* ZrZn2Al (space group P4/mmm): r²SCAN bulk modulus 110 GPa
* Bi4Cu3La3 (space group I-43d): HSE06 theoretical band gap 0.5 eV
* Mg4As2O (space group I4/mmm): r2SCAN+rVV10 shear modulus 55 GPa, Young's modulus 137 GPa
* Tl2Si2O5 (space group Fm-3m), N at the O position: r2SCAN, against HSE06's band edges defect's donor level, below the conduction-band bottom 3.56 eV, defect's acceptor level, above the valence-band top 1.83 eV, depth of N's deepest level 1.83 eV